First-principles data

r2SCAN+rVV10 shifted to the HSE06 gap run on alpha-NH₄B₅O₆(OH)₄·2H₂O finished: refractive index at 589 nm (along a) = 1.50, refractive index at 589 nm (along b) = 1.46, refractive index at 589 nm (along c) = 1.45 [measured: refractive index 1.49 (orthorhombic, at 589 nm, greatest principal value), refractive index 1.486 (single crystal, at 589 nm, greatest principal value)]
r2SCAN+rVV10 shifted to the HSE06 gap run on CsYZn2Cl8 (R-3) finished: refractive index at 589 nm (across c) = 1.77, refractive index at 589 nm (along c) = 1.78
r2SCAN+U shifted to the HSE06 gap run on LiTl₂V₃F₁₂ (R-3m) finished: refractive index at 589 nm (across c) = 1.60, refractive index at 589 nm (along c) = 1.65
r2SCAN shifted to the HSE06 gap run on AgRuCl6 (R-3) finished: refractive index at 589 nm (across c) = 2.08, refractive index at 589 nm (along c) = 2.06